Simulation summary

Calculations on Hg8Se5Te3 (P3m1) with PET-OMAD-S (machine-learned potential) yield a lowest optical phonon at the zone centre (negative if imaginary) of 11.21 cm⁻¹.
Calculations on Pd3In (Pm-3m) (-0.8% uniaxial strain along [110]) with HSEsol yield a density of states within about 0.2 eV of the Fermi level of 0.506 states/eV per atom, a mean Fermi velocity of 5.185 10⁵ m/s, an energy relative to the unstrained cell of 0.469 meV/atom and a uniaxial stress, positive in tension of -0.894 GPa.
With r2SCAN meta-GGA, we obtain for ScIn2AlO6 (C2/m) a calculated band gap of 2.2 eV.
Calculations on Zn3Ir (I4/mmm) (on the lattice of Zn3Al) with HSE06 hybrid DFT yield a lowest optical phonon at the zone centre (negative if imaginary) of 67.89 cm⁻¹.
With SevenNet-l3i5 (machine-learned potential), we obtain for MoV2N (P4/nmm) a volume of 12 Å³/atom.
Calculations on Cd3HgZn3Se7 (R3m) with DFT-LDA (remark: doubtful: the gap is so narrow that the bands may be crossed or inverted) yield a calculated band gap of 0.0 eV.
Calculations on LaBiAl2O6 (I4mm) with DFT (PBEsol) yield a volume of 11 Å³/atom.
With PBEsol+D3(BJ), we obtain for Cs2LaBiS4 (P2/m) a calculated band gap of 1.9 eV.
Calculations on ScNbO4 (C2/m) with vdW-DF-cx yield a mean electron mass of 0.99 m_e.
Calculations on Heusler ScCu2In (Fm-3m) (+2% biaxial strain in the (001) plane, other dimensions held) with r2SCAN meta-GGA (remark: without LO-TO splitting) yield a top optical phonon of 224 cm-1.
With PET-OMAD-S (machine-learned potential), we obtain for Zr3SeS2 (R32) a transverse speed of sound in a polycrystal of 3.716 km/s and an elastic Debye temperature of 467.6 K.
With r²SCAN+D3(BJ), we obtain for wurtzite-derived Mg2SbN3 a volume of 13 Å³/atom.
With MS2, we obtain for Na2PbS2 (P-3m1) (remark: doubtful: it includes the strain energy of another functional's geometry) an energy of formation of -0.9 eV/atom.
Calculations on HfSi2 (P6222) with DFT (PBEsol) yield a lowest optical phonon at the zone centre (negative if imaginary) of 99.44 cm⁻¹.
With r²SCAN+rVV10, we obtain for Pb3Sn3Se2S4 (P1) an energy of formation of -0.5 eV/atom.
With MS1, we obtain for Cd2PbS2Te (P3m1) an energy of formation of -0.4 eV/atom.
Calculations on Y3ScO (Pm-3m) with r2SCAN meta-GGA yield a Poisson's ratio (Hill average) of 0.354.
Calculations on Na2MgSiSe4 (I-42m) with PBEsol+D4 yield a volume of 22 Å³/atom.
With r2SCAN meta-GGA, we obtain for ZrAuGa (F-43m) (+1.5% uniaxial strain along [001]) a calculated band gap of 0.8 eV.
Calculations on Pb4PtS4Se (R-3m) with DFT (PBEsol) yield an energy of formation of -0.4 eV/atom.
With DFT (PBEsol), we obtain for Ti3Zn2Ga (P4/mmm) an energy of formation of -0.3 eV/atom.
With r2SCAN meta-GGA, we obtain for TaNbN2 (P31m) an energy of formation of -1.4 eV/atom.
With DFT (PBEsol), we obtain for Lu2InBiO6 (R3) an elastic Debye temperature of 340.2 K.
With MACE-MPA-0 (machine-learned potential), we obtain for Sr2CaAl (P4mm) a volume of 39 Å³/atom.
With r2SCAN meta-GGA, we obtain for Mg2ScPd3 (P4/mmm) (+1.5% uniaxial strain along [110]) (remark: without LO-TO splitting) a top optical phonon of 304 cm-1.
With DFT (PBEsol), we obtain for BeZnS2 (P-4m2) a bulk modulus of 88 GPa.
With DFT (PBEsol), we obtain for LiO (C2/m) (at 3 GPa) a lowest optical phonon at the zone centre (negative if imaginary) of 200.1 cm⁻¹, a mean lattice thermal conductivity at 300 K of 13.80 W/(m K) and a mean lattice thermal conductivity at 300 K with a single isotope of each element of 13.93 W/(m K).
With r2SCAN meta-GGA, we obtain for Rh3CuAl4 (P4/mmm) a lowest optical phonon at the zone centre (negative if imaginary) of 95.85 cm⁻¹.
With DFT (PBEsol), we obtain for KLiCdO2 (P3m1) (remark: doubtful) a static permittivity of 10.
Calculations on In3AlN4 (P-43m) with r2SCAN meta-GGA yield a lowest optical phonon at the zone centre (negative if imaginary) of 123.3 cm⁻¹, a mean lattice thermal conductivity at 300 K of 73.48 W/(m K) and a mean lattice thermal conductivity at 300 K with a single isotope of each element of 74.51 W/(m K).
Calculations on Ti2GaN (R3m) with r2SCAN meta-GGA yield a resistivity from phonons at 300 K (in the basal plane) of 18.88 μΩ cm, a resistivity from phonons at 300 K (along c) of 44.26 μΩ cm, an electron-phonon coupling constant λ of 0.304 and an electrons' mean free path at 300 K of 6.505 nm.
With r2SCAN meta-GGA, we obtain for Si2O3 (P21/c) (remark: doubtful) a mean electronic relative permittivity of 6.062 and a long-wavelength refractive index (mean over directions) of 2.462. When Si2O3 (phase not stated) is measured, the refractive index is 1.55 (film, within transparency range).